DFT results

1. Pb4Au2La3 in C2/m: HSEsol density of states within about 0.2 eV of the Fermi level 0.386 states/eV per atom